First-principles data

Q: What does r2SCAN give for SrAu2S4 (I41/a)?
A: The mean force-constant self-term for Sr is 74 N/m, the mean force-constant self-term for Au is 235 N/m and the mean force-constant self-term for S is 145 N/m.